crystal	space group	system	theory	result
rock-salt InAs	Fm-3m	-1.5% uniaxial strain along [110]	OFR2	density of states within about 0.2 eV of the Fermi level 0.551 states/eV per atom; mean Fermi velocity 7.955 10⁵ m/s; energy relative to the unstrained cell 1.766 meV/atom; uniaxial stress, positive in tension -1.348 GPa
Hf4GaPC2	P-6m2, hexagonal	-	AM05	density of states within about 0.2 eV of the Fermi level 0.376 states/eV per atom